Task: estimate the GGA-PBEsol result for MgScNO (P4/mmm) (7.5 GPa) (remark: without LO-TO splitting).
Answer: highest optical phonon frequency at Γ 566 cm-1

Task: estimate the r²SCAN result for ordered CsYS1.5Te0.5 (P3m1) (-3% (0001) biaxial strain) (remark: without LO-TO splitting).
Answer: highest optical phonon frequency at Γ 305 cm-1

Q: What does SOGGA give for SnB2TiO6 (R-3) (remark: without LO-TO splitting)?
A: The highest optical phonon frequency at Γ is 1210 cm-1.

Q: What does r²SCAN give for the Ta-Nb-Ru compound TaNbRu (I4mm) (remark: without LO-TO splitting)?
A: The highest optical phonon frequency at Γ is 247 cm-1.

Task: estimate the HSE result for the cobalt niobium silicide Co2NbSi2 (I4/mmm) (+2.4% (100) biaxial strain) (remark: without LO-TO splitting).
Answer: highest optical phonon frequency at Γ 523 cm-1

Q: What does GGA-PBEsol give for the Ca-Y-Sn compound CaYSn2 (Amm2) (remark: without LO-TO splitting)?
A: The highest optical phonon frequency at Γ is 198 cm-1.

Task: estimate the HSE06+D3 result for GaCl2Br (C2/m) (3 GPa) (remark: without LO-TO splitting).
Answer: highest optical phonon frequency at Γ 446 cm-1

Task: estimate the GGA-PBEsol result for γ′-Ni3Al (Pm-3m) (+2% uniaxial strain along [001], other dimensions held) (remark: without LO-TO splitting).
Answer: highest optical phonon frequency at Γ 331 cm-1